DFT results

formula	space group	method	α_sol (flat surface) [%]	plasmonic quality factor −ε1/ε2 at 633 nm	power reflection coefficient at 633 nm [%]
Ca-Ni-In compound CaNiIn2	Cmcm	r2SCAN	41	0.00	49